First-principles data

BiYTe (210) (space group Pnma, no. 62) by r2SCAN+rVV10 → surface energy γ 0.75 J m-2
Sb2SeCl (space group R-3m, no. 166) by r2SCAN+rVV10 → K_0 25 GPa
TaInSr2O6 (121) (space group I4/m, no. 87) by DFT-r2SCAN → surface energy γ 1.39 J m-2
ZrHf2C3 (space group P-3m1, no. 164) by DFT-r2SCAN → K_0 240 GPa